DFT results

Within HSE06, a regular Si-Si bond near the interface of SiO2 on Si0.5Ge0.5(001) strained to Si (1.6 Å into the Si0.5Ge0.5 from interface 1) (remark: one site in one model; shallow levels aren't counted) is found to have a q (E_VBM ≤ E_F ≤ E_CBM, Si0.5Ge0.5) of 0.00 e.

N on Si's site with added H near the interface of pseudomorphic Si0.5Ge0.5 on Si(001) (in the silicon, 3.1 Å away from interface 1) was studied in HISS (remark: one site in one model; shallow levels aren't counted), where its q (E_VBM ≤ E_F ≤ E_CBM, Si0.5Ge0.5) equals 0.00 e.